First-principles data

Pd3Cu2In2 in C2/m by DFT (r2SCAN) => CIE L* 80, CIELAB a* (+ red, − green) 2, CIELAB b* 11, colour coordinate C* (CIELAB) 11
Pb2AcPaS6 in R3 by r2SCAN+rVV10 => average Bader charge of Pb 1.11 e, average Bader charge of Ac 2.11 e, average Bader charge of Pa 2.37 e, average Bader charge of S -1.12 e
C₁₃H₁₂N₄O₄ in P2₁, no. 4 by r2SCAN+rVV10 => E_form -0.1 eV per atom
SnGa₄Zn₃La₂ in P4̄m2, no. 115 by DFT (r2SCAN) => density of states at the Fermi level 0.22 per eV per atom
Sr3Co4Ge4 in I-43m by DFT (r2SCAN) => maximum spin moment within an atomic sphere 1.34 μB, altermagnetic stabilisation energy, min E_other − min E_AM -68 meV per magnetic atom
Be₄H₇Cl in Pmn2₁, no. 31 by hybrid DFT (HSE06) => computed min. direct gap 7.21 eV, computed electronic band gap E_g with SOC included 7.13 eV
Hf3NiRh2InAl2 in Amm2 by DFT (r2SCAN) => zz component of the In electric-field-gradient tensor in its principal axis system 9.27 ×10²¹ V/m², EFG asymmetry parameter η at the In site 0.55, modulus of the indium nuclear quadrupole coupling e²Qq/h 173 MHz, highest NQR transition frequency for In 28.1 MHz, zz component of the Al electric-field-gradient tensor in its principal axis system 0.96 ×10²¹ V/m², EFG asymmetry parameter η at the Al site 0.71
InZn₂Ag₉ in P4/mmm, no. 123 by DFT (r2SCAN) => (ρλ)_max (worst transport axis) 11.4 ×10⁻¹⁶ Ω m²
NaLi2LaBr6 in R3 by r2SCAN+rVV10 => E_form -1.9 eV per atom
WLaON₂ in P2₁/c, no. 14 by DFT (r2SCAN) => computed electronic band gap E_g with SOC included 0.00 eV
Ti₂MnTe₄ in C2/m, no. 12 by r2SCAN + spin-orbit coupling => magnetic anisotropy energy density 0.33 MJ/m³, magnetocrystalline energy 0.12 meV per magnetic atom, spin contribution to the magnetization 0.19 T
BaMn2Ru4O11 in C2/c by r2SCAN+U => zz component of the Ba electric-field-gradient tensor in its principal axis system -7.45 ×10²¹ V/m², EFG asymmetry parameter η at the Ba site 0.12, modulus of the barium nuclear quadrupole coupling e²Qq/h 42.5 MHz, highest NQR transition frequency for Ba 21.3 MHz